{"compound": "Se", "space_group": "P3_121", "method": "DFT (LDA)", "calculated bandgap energy [eV]": 0.20, "measured": "Se (hexagonal, P3121): band gap 1.74 eV (300 K)"}
{"compound": "CdZnS2", "space_group": "P3m1", "method": "DFT-PBE", "average electron effective mass [m₀]": 0.14}
{"compound": "Ir-Mn compound IrMn", "space_group": "C2/m", "system": "ε_biax = +0.75% in the (001) plane", "method": "DFT-PBEsol", "magnetic moment per atom [μ_B/atom]": 0.00}
{"compound": "quartz (SiO2)", "space_group": "P3_221", "system": "ε_biax = -1.2% in the (0001) plane", "method": "DFT-PBE", "calculated bandgap energy [eV]": 5.85, "measured": "unstrained SiO2 (quartz, P3121): band gap 9.0 eV (approximate)"}
{"compound": "Al2YBO6", "space_group": "R32", "method": "MACE-MPA-0 (machine-learned potential)", "cell volume per atom [Å³ per atom]": 9.7}
{"compound": "Cs2PdCl6", "space_group": "Fm-3m", "method": "WC", "calculated smallest valence-to-conduction band gap at the same k-point [eV]": 1.444}
{"compound": "titanium vanadium oxide (Ti3VO8)", "space_group": "Cmmm", "system": "ε_biax = +2.4% in the (001) plane", "method": "DFT-PBEsol", "longest V–neighbour distance in the first coordination sphere [Å]": 1.995, "out-of-plane strain normal to (001) [%]": -1.429}
{"compound": "zinc blende Sn0.5Ge0.5", "method": "SevenNet-l3i5 (machine-learned potential)", "empirical-model Hv [GPa]": 2.349, "longitudinal sound velocity v_l (polycrystalline) [km s⁻¹]": 3.707, "polycrystalline transverse sound velocity [km s⁻¹]": 1.683, "Θ_D (elastic) [K]": 184.0}